Computed values

HCl on the clean, siloxane-closed (0001) surface of α-quartz SiO2, non-dissociative adsorption, θ = 0.70 nm⁻² / RPA@PBEsol//r2SCAN+rVV10 (remark: not checked against measurements) / energy of adsorption, negative when adsorption is favorable: -0.15 eV